Computed values

1. clean (111) surface of platinum, one impact of a neutral 6.8 eV Xe atom, incident at 30° from the normal, on a line that passes 1.73 Å from Pt at the top and 1.21 Å from Pt at the top, slab at 0 K, depths below the host's highest atom, negative above it: r2SCAN molecular dynamics (remark: one trajectory, not a mean) instantaneous penetration depth of the projectile at 1.3 fs -4.36 angstrom, instantaneous penetration depth of the projectile at 24 fs -3.74 angstrom, instantaneous penetration depth of the projectile at 44.4 fs -3.17 angstrom, instantaneous penetration depth of the projectile at 65 fs -2.61 angstrom, instantaneous penetration depth of the projectile at 86.6 fs -2.06 angstrom, instantaneous penetration depth of the projectile at 113.4 fs -1.64 angstrom